Simulation summary

DFT (PBEsol) gives a Fe-on-In substitution (next to 2 N and 2 P) in In3NP2 (I-4m2) (1/15 substitution) (remark: doubtful: the moment doesn't fit the electron count, so bands are partly filled on this k-mesh) a net magnetic moment of the simulation cell (spin only) of 4.803 μ_B and a maximum local spin moment of 3.199 μ_B.
DFT (r2SCAN) predicts that a B-on-Si substitution in Li2CdSiO4 (Pmn2_1) (1/4 substitution) has a net magnetic moment of the simulation cell (spin only) of 1 μ_B and a maximum local spin moment of 0.443 μ_B.
DFT (PBEsol) predicts that a neutral H interstitial in NaAcFeH6 (P3m1) (27-atom cell) has a net magnetic moment of the simulation cell (spin only) of 0.999 μ_B and a maximum local spin moment of 0.215 μ_B.
DFT (PBEsol) predicts that a neutral Cd vacancy (site 4 of 5) in Cd5ZnS4Se2 (Cm) (cell size N_atoms = 24) (remark: doubtful: the moment doesn't fit the electron count, so bands are partly filled on this k-mesh) has a net magnetic moment of the simulation cell (spin only) of 0.517 μ_B and a maximum local spin moment of 0.132 μ_B.
DFT (PBEsol) predicts that a Nb-on-Ge substitution (site 2 of 2) in alpha-Ge3N4 (1/12 substitution) has a net magnetic moment of the simulation cell (spin only) of 0.944 μ_B and a maximum local spin moment of 0.389 μ_B.
DFT (r2SCAN) gives a P-on-Si substitution (next to 1 Al and 6 Mn) in Mn3Al2Si3 (P-1) (1/12 substitution) (remark: doubtful) a net magnetic moment of the simulation cell (spin only) of 10.95 μ_B.
AM05 gives an Ag-on-Mg substitution (site 2 of 2) in Mg2ZnWO6 (R3) (1/8 substitution) a net magnetic moment of the simulation cell (spin only) of 0.999 μ_B and a maximum local spin moment of 0.390 μ_B.
AM05 gives a neutral H interstitial in Rb3KZn2Ge2 (Pm) (cell size N_atoms = 32) (remark: doubtful) a net magnetic moment of the simulation cell (spin only) of 0.248 μ_B and a maximum local spin moment of 0.010 μ_B.